hydroxylated m-HfO$_{2}$($\bar{1}$11) slab with 2.3 singly coordinated and 2.3 bridge-bonded OH groups per nm² of surface, C atom (in C4H11O3Si; bonded to 2 H, O and C; one of 2 alike) of the adsorbed product of the step O-Si(OEt)3* + H2O → O-Si(OH)(OEt)2* + EtOH (earlier: Si(OEt)4 binds at O-H and loses OEt as EtOH), coverage 0.76 per nm² | r2SCAN ΔSCF on r2SCAN+rVV10 geometries (remark: not checked against measurements; the product may have lower forms) | C 1s core-level shift (CLS) vs. gas-phase TEOS C bonded to 2 H, O and C -0.78 eV | initial-state part of the C 1s shift (relative to C bonded to 2 H, O and C in gaseous Si(OEt)4) 0.34 eV | final-state (screening) part of the C 1s shift (relative to C bonded to 2 H, O and C in gaseous Si(OEt)4) -1.12 eV
OH-terminated α-cristobalite SiO$_{2}$(101), 4.9 single SiOH/nm², reaction O-SbCl2* + H2O → O-SbCl(OH)* + HCl (co-reactant's ligand exchange; following O-H* + SbCl3 → O-SbCl2* + HCl; the grafted Sb is bonded to one O of the surface), 1.63 nm² cell | ωB97M-V//r2SCAN+rVV10 with a CCSD(T) cluster correction (remark: not checked against measurements) | adsorption energy before reaction (negative if bound) -0.70 eV | overall reaction energy, from separated reactants to separated products 0.43 eV | energy of reaction from isolated reactants to adsorbed products, before any product desorbs 0.13 eV | energy needed to release the adsorbed product into the gas phase 0.30 eV